HSE06 with spin–orbit coupling predicts that the Ga0.8125In0.1875Sb/In0.1875Al0.8125As0.1875Sb0.8125 interface, coherently strained to (001)-oriented In0.1875Al0.8125As0.1875Sb0.8125 has a barrier height for electrons going from Ga0.8125In0.1875Sb to In0.1875Al0.8125As0.1875Sb0.8125 of 0.569 eV, a barrier height for holes going from Ga0.8125In0.1875Sb to In0.1875Al0.8125As0.1875Sb0.8125 of 0.483 eV and a calculated band gap of Ga0.8125In0.1875Sb of 0.404 eV.